When FePt6Pd (Pmm2, #25) is calculated with OFR2 (remark: doubtful: it includes the strain energy of another functional's geometry), the formation energy is -0.04 eV per atom. We ran DFT-r2SCAN on Na5NpO6 (C2/m, #12) (+2.25% biaxial strain in the (100) plane) and found that its calculated band gap is 1.47 eV. When NbNi3 (Pmmn) (-3% uniaxial strain along [100]) is calculated with optB88-vdW, the density of states within about 0.2 eV of the Fermi level is 0.659 states/eV per atom, the energy relative to the unstrained cell is 9.759 meV/atom and the uniaxial stress, positive in tension is -8.306 GPa. When Bi2Te3 (Fdd2, #43) (-2% biaxial strain in the (100) plane) is calculated with DFT-PBEsol, the lattice constant a is 13.65 Å, the lattice constant b is 13.76 Å, the lattice constant c is 7.140 Å, the density is 7.935 g/cm³, the mean distance to the nearest neighbour is 3.033 Å and the shortest distance from Bi to its first shell of neighbours is 2.991 Å. When unstrained Bi2Te3 (tellurobismuthite, Bi2Te2S type, R-3m) is measured, the density is 7.862 g/cm³ (298 K, X-ray diffraction). We ran DFT-PBEsol on K3NaAg2SbBi (Imm2) and found that its formation energy is -0.32 eV per atom. We ran DFT-HSE06 on TiIrGe (P-62m) and found that its bulk modulus is 223 GPa. When ReFe2Al (F-43m) (on the lattice of MnFe2Al) is calculated with DFT (LDA) (remark: doubtful: the run may have ended in a false, metastable or unconverged electronic or spin state), the net magnetic moment is 0.54 μB per atom. We ran DFT-HSE06 on V5CuC2 (Immm) (on the lattice of V5AuC2) and found that its density of states within about 0.2 eV of the Fermi level is 0.363 states/eV per atom. We ran DFT-HSE06 on Zn2MoO5 (C2, #5) and found that its mean distance from the Zn site to its 6 nearest neighbours is 2.202 Å. We ran DFT-PBEsol on GaB4AsSb4 (Cm, #8) and found that its volume is 18.7 Å³ per atom. When SrAu2GeO4 (I222, #23) (-1% uniaxial strain along [010]) is calculated with DFT-r2SCAN, the energy relative to the unstrained cell is 0.614 meV/atom and the uniaxial stress, positive in tension is -1.073 GPa. We ran PBEsol+DMFT on ZrNi2Si2 (I4/mmm, #139) and found that its largest lasting moment of a d shell in the paramagnet is 0.057 μB, its largest instantaneous moment of a d shell is 0.966 μB and its mass enhancement of the quasiparticles is 1.141. We ran DFT-HSE06 on Rb2SI4 (I4/mmm, #139) (on the lattice of Rb2SBr4) and found that its mean distance to the nearest neighbour is 2.930 Å and its mean distance from the I site to its first shell of neighbours is 2.673 Å. When La2Ni2Au3 (C2/m, #12) is calculated with MACE-MPA-0 (machine-learned potential) (remark: without LO-TO splitting), the highest zone-center phonon frequency is 145 cm⁻¹. When CdHgZn2Te4 (Pm) is calculated with Stillinger-Weber (force field), the volume is 31.0 Å³ per atom. We ran MVS on CoNiGa2 (P4mm, #99) and found that its density of states within about 0.4 eV of the Fermi level is 0.503 states/eV per atom. When Zn2SnPbW2O12 (P-3, #147) is calculated with DFT-PBEsol, the formation energy is -1.69 eV per atom. When WRu2Zn (Fm-3m) is calculated with MACE-MPA-0 (machine-learned potential), the longitudinal speed of sound in a polycrystal is 5.847 km/s, the transverse speed of sound in a polycrystal is 2.857 km/s and the elastic Debye temperature is 393.1 K. When NaLiRaSnSe4 (I-4, #82) (-0.8% biaxial strain in the (001) plane) is calculated with DFT-HSE06, the volume is 29.2 Å³ per atom. We ran DFT-r2SCAN on CoNi3Si8 (Cmmm, #65) and found that its lattice constant a is 7.557 Å, its lattice constant b is 10.70 Å, its lattice constant c is 3.782 Å, its density is 4.992 g/cm³, its mean distance to the nearest neighbour is 2.298 Å and its shortest distance from Co to its first shell of neighbours is 2.285 Å. We ran MACE-MPA-0 (machine-learned potential) on In4GaAs5 (R-3m) and found that its elastic constant C44 is 36.09 GPa, its Poisson's ratio (Hill average) is 0.313, its longitudinal speed of sound in a polycrystal is 3.902 km/s, its transverse speed of sound in a polycrystal is 2.034 km/s and its elastic Debye temperature is 240.0 K. We ran DFT-r2SCAN on VMo5Si2 (P-4m2, #115) (on the lattice of VMo5Ge2) and found that its mean distance to the nearest neighbour is 2.511 Å and its mean distance from the Si site to its 12 nearest neighbours is 2.742 Å. We ran PET-OMat-S (machine-learned potential) on In2Ga3Al3Sb8 (P3m1, #156) and found that its shear modulus (Hill average) is 23.30 GPa, its Young's modulus (Hill average) is 59.13 GPa, its elastic constant C11 is 75.42 GPa, its elastic constant C12 is 30.18 GPa, its elastic constant C13 is 20.88 GPa and its elastic constant C33 is 89.27 GPa. We ran WC on Ni5CuIn4 (P4/mmm, #123) and found that its density of states within about 0.2 eV of the Fermi level is 0.497 states/eV per atom.